Computed values

r²SCAN+SOC gives tetragonal Pd5BiSe2 in I4/mmm, No. 139 (remark: doubtful: it includes the strain energy of another functional's geometry) a ΔHf of -0.2 eV atom⁻¹.

HSE06 gives hexagonal Zr6MnSnPb in P-6, No. 174 a ΔHf of -0.1 eV atom⁻¹.

r²SCAN predicts that Ge3Pb5 in Fmm2 has a ΔHf of 0.2 eV atom⁻¹.

HSE06 predicts that monoclinic SrMn2F6 in C2/m, No. 12 (remark: not the ground state) has a ΔHf of -3.3 eV atom⁻¹.

GAM gives tetragonal Zr4TiZn in P4/mmm, No. 123 (remark: doubtful: it includes the strain energy of another functional's geometry) a ΔHf of 0.0 eV atom⁻¹.

PBEsol predicts that tetragonal LiAlSe2 in I-42d, No. 122 has a ΔHf of -1.1 eV atom⁻¹.

r²SCAN gives hexagonal MgCuP in P-62m, No. 189 a ΔHf of -0.5 eV atom⁻¹.

HSE06 gives Y8Ni in P-62m a ΔHf of -0.1 eV atom⁻¹.